First-principles data

DFT (PBEsol) predicts that a (100)-oriented surface of NaCd2InS4 (I-42m, No. 121) (film 15.1 angstroms in thickness) has a surface formation energy of 0.57 J/m2.
PET-OMat-S (machine-learned potential) predicts that a (110)-oriented surface of Hf2MnRh (P4/mmm, No. 123) (film 4.5 angstroms in thickness) has a surface formation energy of 1.83 J/m2.